CsCl-type LaAs
functional: r²SCAN+rVV10
ħω_p (intraband, unscreened): 2.35 eV
lowest-energy plasmon: 8.05 eV
solar absorptance of an opaque sample: 61 %
fraction of daylight transmitted by a 10-nm-thick film: 39 %
mean interband ε″ (800–2500 nm): 12

CsCaInCl$_{6}$ (space group P312)
functional: r²SCAN+rVV10 shifted to the HSE06 gap
RI (long-wavelength limit): 1.62
ion-clamped dielectric constant: 2.64
index of refraction n for 589 nm light: 1.65
birefringence in the long-wavelength limit: 0.005
birefringence at 589 nm: 0.006
constringence: 40

Gd$_{3}$CuSiS$_{7}$ (space group P6$_{3}$)
functional: HSE06
calculated smallest valence-to-conduction band separation at the same k-point: 2.79 eV

TlRh(SO$_{4}$)$_{2}$ (space group C2/m)
functional: r²SCAN
m$_{e}$* (DOS): 4.0 m₀
effective density of states at the conduction band edge at 300 K: 2e+20 per cm³
energy separation between the two lowest conduction bands: 0.49 eV
effective hole mass: 2.7 m₀
hole DOS effective mass: 7.0 m₀
effective valence band density of states (300 K): 4.7e+20 per cm³

AcH$_{2}$I (space group P$\bar{3}$m1)
functional: r²SCAN+rVV10 shifted to the HSE06 gap
RI (long-wavelength limit): 2.17
ion-clamped dielectric constant: 4.72
index of refraction n for 589 nm light: 2.26
birefringence in the long-wavelength limit: 0.007
birefringence at 589 nm: 0.008
constringence: 19

Rb2Tl2Cl5 (space group Ima2)
functional: r²SCAN+rVV10
shortest Tl–Cl distance: 2.70 Å
shortest Rb–Cl distance: 3.27 Å

C$_{4}$H$_{10}$N$_{12}$O$_{8}$ (space group C2/c)
functional: r²SCAN+rVV10
2p orbital population per N atom (occupied states): 2.8
centre of gravity of the occupied N 2p states with respect to the top of the valence band: -5.09 eV

C4H4N4Cl2 (space group P21/c)
functional: HSE06
calculated E$_{gap}$: 2.91 eV

BaCoNpO$_{5}$ (space group C2/c)
functional: r²SCAN+U
electron band mass: 2.40 m₀

Sr$_{2}$NiTeO$_{6}$ (space group P2$_{1}$/c)
functional: r²SCAN+U
total magnetic moment per atom: 0.00 Bohr magnetons per atom

Tl9ScTe6 (space group I4/m)
functional: r²SCAN+rVV10
E$_{f}$: -0.52 eV per atom

Eu$_{2}$Si$_{5}$N$_{8}$ (space group Pmn2$_{1}$)
functional: r²SCAN
volumetric mass density: 5.11 g/cc